trigonal RbPaV$_2$O$_8$ (No. 164) by r²SCAN => electron density-of-states effective mass 4.2 m0, conduction band effective density of states N$_c$ at 300 K 2.2e+20 cm⁻³, energy distance from the lowest conduction band to the next 0.00 eV, effective mass of holes 2.6 m0, hole density-of-states effective mass 8.3 m0, effective density of states in the valence band at 300 K 6e+20 cm⁻³
monoclinic C$_6$H$_4$N$_2$O$_7$ (No. 4) by r²SCAN+rVV10 => mean atoms-in-molecules (AIM) charge on C 0.50 e, mean atoms-in-molecules (AIM) charge on H 0.53 e, mean atoms-in-molecules (AIM) charge on O -0.80 e, mean atoms-in-molecules (AIM) charge on N 0.26 e
orthorhombic BaVF$_5$ (No. 19) by r²SCAN+U => avg. spin mag. moment per V (own + induced) 2 μB
tetragonal CeTcMnSi$_2$ (No. 119) by r²SCAN => ε″ (interband, 0.5 eV) 42, ε″ (interband, 0.75 eV) 39, ε″ (interband, 1 eV) 41, ε″ (interband, 1.25 eV) 32, ε″ (interband, 1.5 eV) 25, ε″ (interband, 2 eV) 20
orthorhombic ordered K$_{0.5}$Li$_{0.5}$PuS$_2$ (No. 63) by r²SCAN => saturation magnetization 0.59 T
tetragonal LaMgPd$_2$Al (No. 129) by r²SCAN => resistivity × MFP, worst axis 19.3 ×10⁻¹⁶ Ω m²
rhombohedral Rb$_4$ZnSb$_2$ (No. 166) by r²SCAN+rVV10 => cell volume per atom 46.4 A^3/atom
orthorhombic URuS$_3$ (No. 62) by r²SCAN => centre of gravity of the occupied S 3p states with respect to the top of the valence band -4.08 eV
RaCuScS3 (Cmcm) by r²SCAN shifted to the HSE06 gap => calculated excess of the optical onset over the energy gap 0.64 eV, optical absorption edge at 10 μm⁻¹ (direct transitions only) 3.17 eV, coefficient of direct absorption for 589 nm light 0.12 per μm, ideal solar conversion efficiency of a 0.5 micron thick PV cell without phonon-assisted absorption 11.3 %
tetragonal Cu$_4$In (No. 87) by r²SCAN => position of the reflectivity dip 540 nm, reflectivity at the dip 42 %
orthorhombic TiV$_6$Mo$_5$ (No. 65) by r²SCAN => plasma frequency 5.48 eV, root mean square (RMS) electron velocity on the Fermi surface 4.38 ×10⁵ m/s, λ × ρ$_0$ 8.00 ×10⁻¹⁶ Ω m², smallest intraband plasma frequency 4.81 eV, largest principal plasma frequency 6.25 eV, ρλ along the most favorable axis 6.23 ×10⁻¹⁶ Ω m²
tetragonal Zr$_2$Pd$_3$Zn (No. 99) by r²SCAN => position of the reflectivity dip 460 nm, reflectivity at the dip 42 %
trigonal K$_3$SrMg$_2$Cl$_9$ (No. 164) by r²SCAN => r2SCAN band gap before spin-orbit correction 5.52 eV
orthorhombic KMnScS$_3$ (No. 63) by r²SCAN => zz component of the K electric-field-gradient tensor in its principal axis system 0.90 ×10²¹ V/m², EFG asymmetry parameter η at the K site 0.53, absolute value of eQV_zz/h at the potassium nucleus 1.31 MHz, frequency of the uppermost K NQR line 0.686 MHz, zz component of the Mn electric-field-gradient tensor in its principal axis system -3.19 ×10²¹ V/m², EFG asymmetry parameter η at the Mn site 0.10
TaNTe (R-3m) by r²SCAN+rVV10 => rigidity modulus 28.4 GPa, modulus of elasticity in tension 74.3 GPa, Poisson ratio (ν) 0.31, ρ$_{calc}$ 9.54 g/cm^3, K 47.2 GPa, universal anisotropy index A^U 4.7
Ti3TlC (Pm-3m) by r²SCAN => position of the reflectivity dip 740 nm, reflectivity at the dip 42 %
triclinic KMnSn$_2$Cl$_8$ (No. 2) by r²SCAN+U+rVV10 => net magnetization 0.33 Bohr magnetons per atom
monoclinic CsPaOBr$_4$ (No. 12) by HSE06 => calculated VBM–CBM gap 3.70 eV
monoclinic Ca$_3$GdSb$_3$ (No. 9), 121Sb Mössbauer effect by r²SCAN+rVV10 => site-averaged isomer shift δ$_{IS}$ (rel. to InSb) 1.46 mm/s
monoclinic CrNb$_2$S$_6$ (No. 12) by r²SCAN+rVV10 => stiffness matrix element C$_{44}$ 37.6 GPa, stiffness matrix element C$_{55}$ 36.0 GPa, stiffness matrix element C$_{66}$ 27.4 GPa, stiffness matrix element C$_{15}$ 13.7 GPa, stiffness matrix element C$_{25}$ 8.0 GPa, stiffness matrix element C$_{35}$ 27.9 GPa
ULi6Se6 (R-3m) by r²SCAN+rVV10 => energy separation between the two highest valence bands 0.68 eV
triclinic Li$_2$PbRuCl$_8$ (No. 2) by r²SCAN+rVV10 => zz component of the Ru electric-field-gradient tensor in its principal axis system 15.4 ×10²¹ V/m², EFG asymmetry parameter η at the Ru site 0.70, absolute value of eQV_zz/h at the ruthenium nucleus 171 MHz, frequency of the uppermost Ru NQR line 47.5 MHz
orthorhombic WCrNiIr (No. 47) by r²SCAN => Fermi-level DOS including spin-orbit effects 0.47 per eV per atom, E$_{coh}$ (SOC) 5.59 eV/atom
triclinic ZnSb$_2$H$_4$F$_{16}$ (No. 2) by r²SCAN+rVV10 => zz component of the Zn electric-field-gradient tensor in its principal axis system -2.58 ×10²¹ V/m², EFG asymmetry parameter η at the Zn site 0.24, absolute value of eQV_zz/h at the zinc nucleus 7.60 MHz, frequency of the uppermost Zn NQR line 2.25 MHz, zz component of the Sb electric-field-gradient tensor in its principal axis system -11.4 ×10²¹ V/m², EFG asymmetry parameter η at the Sb site 0.56